Computed values

Within rev-vdW-DF2, CH3C(O)O adsorbed on Ir(211) is found to have a shortest interfacial O–Ir bond, adsorbate O to surface Ir of 2.05 angstrom, a longest C-H bond length in the adsorbate of 1.10 angstrom, an intra-adsorbate C–C bond length of 1.50 angstrom and a r(C–O) within the adsorbate of 1.28 angstrom.